{"formula": "amorphous silicon oxycarbide with 9% C and no H (modelled as Si42C10O64)", "case": "reaction Si-O + CH3OH → Si-OCH3 + H-O of one molecule with one Si-O bond, at one 1.63 Å bond picked as typical, with the attacked Si bonded to 4 O, and the leaving O to 2 Si at an angle of 134° to the bond", "xc": "transition-state theory on r²SCAN+rVV10", "remark": "not checked against measurements; the glass is a bond-switching model; may be several orders of magnitude too high; no tunnelling or back reaction", "intrinsic rate constant at 25 °C with the molecule in place at the bond (log10 of the value in s⁻¹)": -21.0, "log10(r/s⁻¹) for the per-bond rate r at 25 °C and an equilibrium gas pressure of 1 bar": -21.0}